DFT results

trigonal LaTiTaO6 (P321, no. 150) by r2SCAN meta-GGA → ε_inf 5.00, lowest Γ-point optical vibrational wavenumber -42 cm-1, max. Gamma-point phonon frequency (incl. LO/TO splitting) 812 cm-1
cubic sodium antimonide by r2SCAN meta-GGA → ε_inf 8.04, lowest Γ-point optical vibrational wavenumber 85 cm-1, max. Gamma-point phonon frequency (incl. LO/TO splitting) 176 cm-1, mean polar phonon frequency 86 cm-1
NaBaP (P-62m) by r2SCAN meta-GGA → ε_inf 7.29, wavenumber of the softest optical phonon 67 cm-1, max. Gamma-point phonon frequency (incl. LO/TO splitting) 258 cm-1, frequency ω for in-phase motion of sodium and its periodic copies 159 cm-1
α-Ga4GeO8 by r2SCAN meta-GGA → ε_inf 3.62, lowest Γ-point optical vibrational wavenumber 110 cm-1, max. Gamma-point phonon frequency (incl. LO/TO splitting) 821 cm-1
orthorhombic KBi2O2Cl3 (Cmcm, no. 63) by r2SCAN meta-GGA → ε_inf 4.15, lowest Γ-point optical vibrational wavenumber 31 cm-1, max. Gamma-point phonon frequency (incl. LO/TO splitting) 529 cm-1
anti-Ruddlesden–Popper Ca4As2O (I4/mmm, no. 139) by r2SCAN meta-GGA → ε_inf 6.93, lowest Γ-point optical vibrational wavenumber 107 cm-1, max. Gamma-point phonon frequency (incl. LO/TO splitting) 471 cm-1, mean polar phonon frequency 123 cm-1
Y2AsO3F3 (P-1) by r2SCAN meta-GGA → ε_inf 2.92
K3Lu(PO4)2 (P-3m1) by r2SCAN meta-GGA → ε_inf 2.63, lowest Γ-point optical vibrational wavenumber 15 cm-1, max. Gamma-point phonon frequency (incl. LO/TO splitting) 1215 cm-1
orthorhombic FeP4 (iron tetraphosphide) (C222_1, no. 20) by r2SCAN meta-GGA → ε_inf 17.28, wavenumber of the softest optical phonon 176 cm-1, max. Gamma-point phonon frequency (incl. LO/TO splitting) 527 cm-1, refractive index for light polarised along the slowest principal axis 4.24, mean Born dynamical charge on Fe -5.83 e
rhombohedral LaPaO4 (R-3m, no. 166) by r2SCAN meta-GGA → ε_inf 5.02, lowest Γ-point optical vibrational wavenumber 108 cm-1, max. Gamma-point phonon frequency (incl. LO/TO splitting) 633 cm-1
rhombohedral CaTiO3 (calcium titanate) (R3c, no. 161) by r2SCAN meta-GGA → ε_inf 5.23, lowest Γ-point optical vibrational wavenumber 106 cm-1, max. Gamma-point phonon frequency (incl. LO/TO splitting) 831 cm-1 [measured: CaTiO3 (Pnma): electronic permittivity 6 (from n squared)]
β-vanadium pentoxide by r2SCAN meta-GGA → ε_inf 6.11 [measured: V2O5 (Pmmn): electronic permittivity 4]
trigonal KNi2S3 (P-3m1, no. 164) by r2SCAN meta-GGA → ε_inf 10.61, lowest Γ-point optical vibrational wavenumber 58 cm-1, max. Gamma-point phonon frequency (incl. LO/TO splitting) 387 cm-1
TlSbO3 (P-31c) by r2SCAN meta-GGA → ε_inf 4.24
trigonal Ba2LaN2Cl (P-3m1, no. 164) by r2SCAN meta-GGA → ε_inf 5.99
orthorhombic BaYCuSe3 (Cmcm, no. 63) by r2SCAN meta-GGA → ε_inf 6.77
monoclinic (H3O)LiSeO4 (Cc, no. 9) by r2SCAN meta-GGA → ε_inf 2.30, lowest Γ-point optical vibrational wavenumber 28 cm-1, max. Gamma-point phonon frequency (incl. LO/TO splitting) 2958 cm-1
orthorhombic Sc2ZrO5 (Cmcm, no. 63) by r2SCAN meta-GGA → ε_inf 3.97, lowest Γ-point optical vibrational wavenumber 117 cm-1, max. Gamma-point phonon frequency (incl. LO/TO splitting) 827 cm-1, mean polar phonon frequency 344 cm-1
α-sodium hexafluoroaluminate by r2SCAN meta-GGA → ε_inf 1.84, wavenumber of the softest optical phonon 88 cm-1, max. Gamma-point phonon frequency (incl. LO/TO splitting) 683 cm-1, dielectric factor 1/ε∞ − 1/ε0 in the Fröhlich coupling 0.379
CsZn4P3 (P4/mmm) by r2SCAN meta-GGA → ε_inf 8.58, lowest Γ-point optical vibrational wavenumber 50 cm-1, max. Gamma-point phonon frequency (incl. LO/TO splitting) 319 cm-1, mean polar phonon frequency 120 cm-1
NaBP2O7 (Aem2) by r2SCAN meta-GGA → ε_inf 2.08
cubic perovskite CsHgF3 by r2SCAN meta-GGA → ε_inf 2.95, lowest Γ-point optical vibrational wavenumber 64 cm-1, max. Gamma-point phonon frequency (incl. LO/TO splitting) 412 cm-1
trigonal Sr2ClF3 (P-3m1, no. 164) by r2SCAN meta-GGA → ε_inf 2.55, lowest Γ-point optical vibrational wavenumber 98 cm-1, max. Gamma-point phonon frequency (incl. LO/TO splitting) 404 cm-1, mean polar phonon frequency 148 cm-1
tetragonal K2TiOF4 (P4mm, no. 99) by HSE06 hybrid DFT → ε_inf 2.16, lowest Γ-point optical vibrational wavenumber 59 cm-1, max. Gamma-point phonon frequency (incl. LO/TO splitting) 875 cm-1